Calculated properties

[r²SCAN with HSE06 band edges] Cu3PSe3S (space group Cm), H_i: zero-phonon line for hole capture in charge state 0 = 0.90 eV, Franck–Condon shift for hole capture at charge 0 = 0.27 eV, ⟨ħω⟩ (h⁺ capture, initial q = 0) = 24 meV, Huang–Rhys factor (lower bound) for hole capture in the 0 charge state = 11.1, classical activation energy for non-radiative capture of a hole by the defect with charge 0 = 0.36 eV, emission peak energy for radiative hole capture in charge state 0 = 0.63 eV
[r²SCAN+rVV10] HgSe0.119Te0.881 (space group P3221), random alloy: formation energy = -0.16 eV/atom
[hybrid DFT (HSE06)] CaLaGa3S7 (space group P2_1), V_S, position 2a, x/a = 0.19, y/b = 0.0, z/c = 0.11 (remark: further charges may be stable): transition level ε(2+/0) measured from the VBM = 1.48 eV, transition level ε(2+/0) measured down from the CBM = 1.85 eV
[r²SCAN+rVV10] HgZn3Se4(100) surface (space group Pmn2_1), terminated by HgZnSe2 over Se and, on the other side, terminated by Se over 2 Zn: average surface energy = 0.43 J/m², average of the principal surface stresses (mean of both faces, tension positive) = 0.3 N/m
[DFT (r2SCAN)] Ba2V2O7 (space group P-1): E above hull = 0.0 meV atom⁻¹, energy of cohesion = 6.08 eV/atom, calculated density = 4.50 g cm⁻³
[DFT (r2SCAN)] TmNiGe(100) surface (space group Pnma), terminated by Tm over NiGe: E_surf = 1.71 J/m²
[DFT (r2SCAN)] InTa3O9(10-2) surface (space group P2_1/m), terminated by 2 O over 2 O and O, from the bulk band edges: ionization potential = 7.87 eV
[DFT (r2SCAN)] M-type LuTaO4(110) surface (space group C2/c), terminated by LuO over O: bulk CBM minus lowest unoccupied surface-state energy = 0.14 eV, direction-averaged surface stress (tensile positive) = 1.4 N/m
[r²SCAN with HSE06 band edges] Rb2Na3ReO6 (space group C2/m), V_O, Wyckoff 4i, at 0.3 0 0.67 in direct coordinates (remark: further charges may be stable): zero-phonon line for hole capture in charge state +1 = 2.19 eV, Franck–Condon shift for hole capture at charge +1 = 0.77 eV, ⟨ħω⟩ (h⁺ capture, initial q = +1) = 81 meV, Huang–Rhys factor (lower bound) for hole capture in the +1 charge state = 9.5, classical activation energy for non-radiative capture of a hole by the defect with charge +1 = 0.66 eV, emission peak energy for radiative hole capture in charge state +1 = 1.42 eV
[hybrid DFT (HSE06)] Al2SiTe (space group I-42d), N_Te: transition level ε(0/-) measured from the VBM = 0.04 eV, transition level ε(0/-) measured down from the CBM = 1.54 eV
[DFT (r2SCAN)] cubic Y2O3 (space group Ia-3), Al_Y-Al_Y (remark: the host may rearrange around Al_Y–Al_Y(+2)): association energy (Al_Y^+ + Al_Y^+ -> (Al_Y–Al_Y)^2+, positive if bound) = 0.62 eV
[DD-RSH-CAM] wurtzite GaN, La_Ga: no-phonon line energy for electron trapping by the defect in charge state +1 = 3.03 eV, Franck–Condon shift for electron capture at charge +1 = 0.69 eV, mean energy of the phonons coupled to electron capture by a center of charge +1 = 54 meV, lower bound on the Huang–Rhys factor S for electron capture in charge state +1 = 12.6, classical barrier height Eb for radiationless electron capture at defect charge +1 = 2.00 eV, luminescence band maximum for radiative capture of an electron by the defect with charge +1 = 2.35 eV
[r²SCAN with HSE06 band edges] ZnSiAsP (space group Cc), V_As: transition level ε(+/0) measured from the VBM = 0.69 eV, transition level ε(+/0) measured down from the CBM = 1.11 eV, transition level ε(0/-) measured from the VBM = 1.18 eV, transition level ε(0/-) measured down from the CBM = 0.63 eV
[DFT (r2SCAN)] Zn2Sn2AsP3 (space group C2), (20-1) surface, ending in half a plane of As over Sn: bulk CBM minus lowest unoccupied surface-state energy = 0.22 eV, direction-averaged surface stress (tensile positive) = 1.7 N/m
[DFT (r2SCAN)] LiHSeO3 (space group P212121), (010) surface, ending in O over O and LiH, from the bulk band edges: E_vac − E_CBM = 1.68 eV
[r²SCAN with HSE06 band edges] CaAl2O4-II, N_O, Wyckoff 4e, x = 0.21, y = 0.07, z = 0.04: N_unpaired (q = +3) = 0.00, N_unpaired (q = +2) = 1, N_unpaired (q = +1) = 0.00, N_unpaired (q = 0) = 1, N_unpaired (q = -1) = 0.00